[r²SCAN+rVV10] F-43m BAs(110) on F-43m ScAuSn(110): work of separation = 1.64 J/m², shortest distance across = 2.36 Å, interface dipole = 0.654 eV